First-principles data

monoclinic MgAg$_{2}$SiS$_{2}$Se$_{2}$ (space group C2, #5)
functional: PBEsol
remark: doubtful
hole mass (harmonic mean over directions): 0.900 m_e

orthorhombic ordered Sn$_{0.25}$Ge$_{0.75}$Te (space group Pmmm, #47)
functional: MACE-MPA-0 (machine-learned potential)
volume: 28.5 Å³ per atom

tetragonal OsNi$_{6}$Cu (space group P4/mmm, #123)
functional: PBEsol
calculated band gap: 0.00 eV

hexagonal NiRu$_{7}$ (space group P$\bar{6}$m2, #187), -1% equibiaxial strain in (10$\bar{1}$0)
functional: PBEsol
calculated band gap: 0.00 eV